First-principles data

HSE06 hybrid DFT predicts that the P_S + V_S pair on opposite faces of a free-standing 2H-WS<sub>2</sub> monolayer (remark: such values missed their lab check) has a (+/0) level relative to the valence band maximum of -0.03 eV, a (+/0) level's depth below the conduction band minimum of 2.39 eV, a charge-state transition energy E(+1/0) on the absolute vacuum scale of -6.14 eV, a (0/−) level relative to the valence band maximum of 0.98 eV, a (0/−) level's depth below the conduction band minimum of 1.38 eV and a charge-state transition energy E(0/-1) on the absolute vacuum scale of -5.13 eV.
scalar-relativistic PBE0 predicts that an isolated system of one neutral neon atom and one neutral lead atom (lowest electronic state found, relative to the separate atoms) (remark: not checked against measurements) has a pair potential V(r) at r = 0.6 Å of 710.2 eV, a pair potential V(r) at r = 0.7 Å of 419.5 eV and a pair potential V(r) at r = 0.8 Å of 260.4 eV.
PBE0-D3(BJ)//ωB97X-D3(BJ) predicts that the gas-phase dissociative electron attachment e⁻ + HfCl3(OPh) → HfCl2(OPh)⁻ + Cl (remark: not checked against measurements) has a thermochemical threshold at 0 K of 4.15 eV.
r2SCAN with a full core hole gives an O atom (neighbours Zn at 1.96 Å (which has 4 O), Zn at 1.98 Å (4 O), In at 2.19 Å (6 O), In at 2.22 Å (4 O); 2.51 Å from the defect) at an O vacancy (charge 0; the missing O was bonded to 2 In and 1 Zn; nearest metals In at 1.6 Å, In at 1.7 Å, Zn at 2.2 Å, Ga at 3.2 Å and Zn at 3.3 Å) in low-density amorphous InGaZnO<sub>4</sub> (5.24 g/cm³) (1 eV broadening, energy scale calibrated to ZnO's measured peak) (remark: not checked against measurements; a learned potential made the glass) a X-ray absorption cross-section σ at O K-edge peak 1 of 2 of 1.00 Mb and a peak absorption cross section at the oxygen K edge (2nd peak out of 2) of 0.77 Mb.
RPBE//rev-vdW-DF2 gives the reaction [RuCl2(CO)3]2(g) + 13 SiH2Cl2(g) → Ru2Si3(s) + 10 SiHCl3(g) + 6 CO(g) + 8 H2(g) (remark: this method missed its lab check, putting depositions too far uphill) a reaction energy (electronic) of -0.60 eV, a reaction free energy at 200 °C with each gas at 1 bar of -6.84 eV, a reaction free energy at 300 °C with each gas at 1 bar of -7.99 eV and a reaction free energy at 400 °C with each gas at 1 bar of -9.15 eV.
HSE06 hybrid DFT predicts that a Hf atom (bonded to 7 O at 2.05 to 2.27 Å; 2.6 Å from the defect's centre; 1.0 Å into the monoclinic HfO2 from the interface) at an O vacancy with added 2 H (charge +4; 0.9 Å into the amorphous SiO2 from the interface) in a stack of monoclinic HfO<sub>2</sub>(001) film on an amorphous SiO<sub>2</sub> substrate (remark: one small model of the interface; includes a wider rearrangement of the stack; atoms move off their sites; the passivant doesn't stay bonded at the defect; the defect has rebonded away from its first site) has a ground-state Hf partial charge from intrinsic atomic orbitals of 1.64 e.
optB88-vdW//rev-vdW-DF2 predicts that Mo(321) with adsorbed N<sub>2</sub>H<sub>4</sub> (remark: the same calculation in rev-vdW-DF2 missed its lab check) has an E<sub>ads</sub> (negative if bound) of -1.85 eV and an E<sub>form</sub> using NH<sub>3</sub> gas and H<sub>2</sub> gas as references of 0.03 eV.
ωB97M-V//ωB97X-D3(BJ) predicts that e + Ni(CO)(N<sub>2</sub>) → CO + Ni(N<sub>2</sub>)+ + 2e (dissociative ionization, gas phase) (remark: not checked against measurements; unsure, as CCSD(T) disagrees) has a thermochemical threshold at 0 K of 8.70 eV.
r2SCAN on HSE06 geometries predicts that Mo on Si's site in diamond cubic Si (space group Fd-3m) (charge -1, spin 1/2, about D2d symmetry, nucleus: Si with 4 Si at 2.35 to 2.36 Å, 4.51 Å from the atom with the most spin, mean of 8 alike) (remark: the isotropic part lacks core polarization) has a ²⁹Si isotropic hyperfine coupling constant of 2.54 MHz and an anisotropic ²⁹Si hyperfine constant b (A∥ = a + 2b) of -0.24 MHz.
r2SCAN meta-GGA gives wurtzite AlN co-doped with Ca (16.7% of cation sites) and Hf (16.7% of cation sites) ((0001) film at -1% biaxial strain, one quasi-random Al32Ca8Hf8N48 cell) (remark: not checked against measurements) a static dielectric tensor component ε<sub>11</sub> = ε<sub>22</sub> at constant strain (3 ∥ c) of 9.58 and a low-frequency dielectric constant for E ∥ c, clamped cell of 12.34.
HSE06 hybrid DFT gives Sc on Hf's site in HfZrO4 (space group Pc) (an ordered alloy, in its lowest form at each charge) (remark: not checked against measurements) a formation energy change ΔE<sub>form</sub> at the VBM for defect charge -1 and a -1.5% hydrostatic change in cell volume of 17 meV, a formation energy change ΔE<sub>form</sub> at the VBM for defect charge -1 and a +1.5% hydrostatic change in cell volume of -16 meV, a formation enthalpy change of the defect in charge state -1 with -2% equibiaxial strain in the (001) plane, Fermi energy at the valence-band edge of -14 meV, a formation enthalpy change of the defect in charge state -1 with +2% equibiaxial strain in the (001) plane, Fermi energy at the valence-band edge of -7 meV, a formation energy change ΔE<sub>form</sub> at the VBM for defect charge -1 (uniaxial stress ∥ [100], -1% strain) of -25 meV and a formation energy change ΔE<sub>form</sub> at the VBM for defect charge -1 (uniaxial stress ∥ [100], +1% strain) of 22 meV.
rev-vdW-DF2 predicts that the reaction MoH* + H* → Mo* + H2* on Si-terminated Mo3Si(110) (remark: the saddle is only one stage's, and another may be higher; DFT didn't follow the whole path) has a TS Mo···H distance (bond cleavage) of 1.76 Å, a H–H separation in the transition state for the incipient bond of 1.44 Å, a modulus of the imaginary harmonic frequency of the transition structure on a rigid slab of 296 cm-1, a q<sub>Bader</sub>(ads) at the TS of -0.17 e and a zero-point energy contribution to the forward activation barrier of -0.07 eV.
rev-vdW-DF2 predicts that substrate-free 1L 2H-MoTe<sub>2</sub> with one F adatom (remark: not checked against measurements) has an E^f[D^0] with F<sub>2</sub>(g) as the reservoir of -1.37 eV.
r2SCAN meta-GGA gives Si<sub>i</sub> in zincblende gallium(III) phosphide (space group F-43m, cubic) a Bader charge on Si for defect charge state q = +2 of 0.93 e.
ωB97M-V/C-PCM//B3LYP-D4 predicts that Si-Si bond cleavage in Si(OH)<sub>3</sub>-SiH<sub>3</sub> (a cluster model of silicon) by OH⁻ in aqueous solution (6 further explicit waters, etchant at 1 mol/L, associative path) (remark: this method missed its lab check; the change with temperature is unreliable) has a log10 of the pseudo-first-order Eyring rate constant per bond in s⁻¹ at 80 °C and 1 mol/L etchant of 4.8.
harmonic transition-state theory on r2SCAN+rVV10//rev-vdW-DF2 gives the reaction CH3CH(CH)NC(CH3)O* → CH3CH(C)NC(CH3)O* + H* on Co(0001) (remark: the same calculation in rev-vdW-DF2 missed its lab check on barriers) a base-10 logarithm of the forward reaction rate constant in s⁻¹ at 200 °C of 7.4, a base-10 logarithm of the forward reaction rate constant in s⁻¹ at 300 °C of 8.5, a base-10 logarithm of the forward reaction rate constant in s⁻¹ at 400 °C of 9.2 and a base-10 logarithm of the per-site reverse rate constant in s⁻¹ at 300 °C and unit coverages of 8.4.
r2SCAN meta-GGA gives an O atom (bonded to 3 In; 3.27 Å from the defect) at an O vacancy (charge 0; the missing O was bonded to 4 In; nearest metals In at 1.8 Å, In at 2.2 Å, In at 2.9 Å, In at 3.0 Å and In at 3.1 Å) in In<sub>2</sub>O<sub>3</sub> (amorphous) (remark: not checked against measurements; a learned potential made the glass; it may ionize in a larger cell; includes a lasting rearrangement of the glass; with the core hole its sign may differ) an initial-state O 1s core-level shift (CLS) from the mean O binding energy in the defect-free film of -0.28 eV and an O 1s binding energy shift in the initial-state approximation, relative to the same atom without the defect of -0.18 eV.
B3LYP-D4/C-PCM predicts that the first TS on the Si–N cleavage pathway for water attack on the SiCN model cluster Si(NH<sub>2</sub>)<sub>3</sub>-NHSi(CH<sub>3</sub>)<sub>3</sub> in aqueous solution (3 further explicit waters, in pure water, associative path; at this point: Si-O forms) has an internuclear distance of the scissile Si–N bond to the leaving group of 1.727 Å, an absolute value of the imaginary frequency of 121 cm-1, an incipient Si–O bond length of 2.521 Å and an entering group–reaction centre–leaving group angle of 175 °.
DFT (PBEsol) gives the band of the Ru-O stretch of O bonded to Mo and Ru (mixed with the skeletal bend at Mo bonded to Cl, two O and three Ru; Mo-Cl stretch of Cl bonded to Mo; the higher in wavenumber of 2 such; one mode per cell) at the reacting site after the step MoO2Cl2 → MoO2Cl* + Cl* on bare (0001)-oriented Ru (1.0 nm² cell) (remark: not checked against measurements; the product may have lower forms) an I<sub>IR</sub> per cell (E ⊥ surface) of 17 km/mol.
r2SCAN meta-GGA gives carbon (space group Fd-3m, cubic) (in compression along [111], other stresses relaxed) a volumetric strain (expansion positive) under 12% compressive strain of -10.3 %, a volumetric strain (expansion positive) under 14% compressive strain of -11.8 %, a volumetric strain (expansion positive) under 16% compressive strain of -13.3 %, a volumetric strain (expansion positive) under 18% compressive strain of -14.7 %, a volumetric strain (expansion positive) under 20% compressive strain of -15.9 % and a volumetric strain (expansion positive) under 22% compressive strain of -17.0 %.
LAK + a wind-force scattering model predicts that the vacancy-mediated Si self-diffusion jump in lutetium monosilicide (space group Cmcm, orthorhombic) (3.75 Å jump with fractional vector 0, 0, -1) (remark: the same calculation in r2SCAN missed its lab check; its sign is often wrong in transition metals) has an electron-wind parameter K = ρZ_wind for I ∥ jump vector, counted negative when the wind drives the atom along the electron flow of -163 micro-ohm cm.
HISS gives the (La<sub>Hf</sub>–H<sub>i</sub>) defect complex in monoclinic hafnium dioxide (space group P2<sub>1</sub>/c, monoclinic) (net spin 1 μB at charge +1 and 0 μB at charge 0, in a metastable form at charge 0) (remark: such values missed their lab check) an energy released on relaxing charge state +1 from the equilibrium geometry of charge state 0 to its own of 1.27 eV, a S (q = +1, from the q = 0 geometry) of 39, an effective vibrational energy ħΩ of the charge +1 state along the +1/0 configuration coordinate of 28 meV, an energy released on relaxing charge state 0 from the equilibrium geometry of charge state +1 to its own of 1.72 eV, a S (q = 0, from the q = +1 geometry) of 52 and an effective vibrational energy ħΩ of the charge 0 state along the +1/0 configuration coordinate of 30 meV.
r2SCAN meta-GGA gives polar orthorhombic (Pca21) Hf<sub>0.5</sub>Zr<sub>0.5</sub>O<sub>2</sub> with Mg on 6.25% of the cation sites and compensating vacancies on 3.12% of the O sites (stress-free, one quasi-random Hf15Zr15Mg2O62 cell) a tr(ε^S)/3 (static, relative) of 23.5, a static k value along the long a-axis at fixed strain of 20.0, a strain-clamped static dielectric constant ε<sub>bb</sub> of 24.4 and a static dielectric constant parallel to the polarization axis c at constant strain of 26.1.
HSE06 hybrid DFT predicts that Er on C's site in 4H-SiC (on the 2a site with 4 Si neighbours at a mean 1.89 Å, with the pure elements as reservoirs) (remark: the guest's 4f shell is frozen; not checked against measurements) has a defect formation energy at the valence band maximum (q = -1) of 13.21 eV.